r2SCAN predicts that interstitial B in luzonite Ga3AlAs4 in P-43m (an ordered alloy) (remark: the spin is unsure; a lower state may be missing) has a number of unpaired electrons per defect of charge +1 of 0.0, a number of unpaired electrons per defect of charge 0 of 1, a number of unpaired electrons per defect of charge -1 of 0.0 and an on-site magnetic moment of B in the 0 charge state, integrated over the PAW sphere of 0.04 μ_B.

r²SCAN+rVV10 predicts that Be on Mo's site in 3R-MoS2 in R3m (remark: the spin is unsure) has a number of unpaired electrons per defect of charge 0 of 2 and an on-site magnetic moment of Be in the 0 charge state, integrated over the PAW sphere of 0.01 μ_B.

r2SCAN gives Pd_Al in Al2MgO4 spinel (remark: the spin is unsure) a number of unpaired electrons per defect of charge +1 of 0.0, a number of unpaired electrons per defect of charge 0 of 1, a number of unpaired electrons per defect of charge -1 of 2, a number of unpaired electrons per defect of charge -2 of 1, a number of unpaired electrons per defect of charge -3 of 0.0 and an on-site magnetic moment of Pd in the 0 charge state, integrated over the PAW sphere of 0.59 μ_B.

r²SCAN+rVV10 gives O_i in ordered Mg0.75Cd0.25Te in No. 215 (an ordered alloy) (remark: the spin is unsure; a lower state may be missing) a number of unpaired electrons per defect of charge +1 of 1, a number of unpaired electrons per defect of charge 0 of 0.0, a number of unpaired electrons per defect of charge -2 of 0.0 and an on-site magnetic moment of O in the +1 charge state, integrated over the PAW sphere of 0.06 μ_B.